First-principles data

[r2SCAN] orthorhombic Hf₇Co₂Sn₂ in Imm2: formation energy = -0.28 eV/atom
[r2SCAN+rVV10] Cs2NaP7 in P21/c: formation energy = -0.52 eV/atom